Within LAK on r2SCAN geometries, an O atom (bonded to 1 In and 3 Zn; 3.37 Å from the defect) at interstitial H (charge -1; as H on metal; nearest metals Zn at 1.7 Å, In at 1.8 Å, Ga at 2.5 Å, Zn at 3.3 Å and Zn at 3.3 Å) in a-InGaZnO4 (cooling rate 270 K/ps) (remark: such values missed their lab check; a learned potential made the glass; usually not the lowest form at this charge) is found to have a C_Q(¹⁷O) of 2.27 MHz.